DFT results

[ωB97X-D3(BJ)] an intermediate of the gas-phase reaction MoOCl4 + Si(OSiH3)3 → MoCl4 + Si(O)(OSiH3)3, doublet, with both the old and the new bonds; second reactant: a molecular model of an E′ centre, which is a threefold Si with an unpaired electron; surface modeled: silica: Mo-O bond length (bond that breaks during the reaction) = 1.76 Å, MBO(Mo–O) for the bond broken during the reaction = 1.16, Si-O bond distance (bond that forms during the reaction) = 1.70 Å, Mayer bond order of the new Si–O bond made by the reaction = 0.88
[ωB97X-D3(BJ)] gaseous MoO(NH2), name: amidooxomolybdenum: Mo-O internuclear distance = 1.669 Å, Mo-N internuclear distance = 1.955 Å, ∠N–Mo–O = 132 °
[B3LYP-D4/C-PCM] third intermediate in the aqueous cleavage of the Mo-O bond of MoO2(OH)-OMoO2OH (a cluster model of MoO3) by two HF, 3 further explicit waters, etchant at 1 mol/L, its parts already together, a path on which the metal first binds the new group; at this point: with the bond whole and a new group other than water on the metal: interatomic distance r(Mo-O) for the bond to the departing group = 2.410 Å
[ωB97X-D3(BJ)] gaseous MoOBr2⁻, doublet, anion of: dibromooxomolybdenum: Mo-O internuclear distance = 1.654 Å, distance from the molybdenum centre to a ligand bromine atom = 2.483 Å, Br–Mo–Br angle = 123 °, ∠Br–Mo–O = 118 °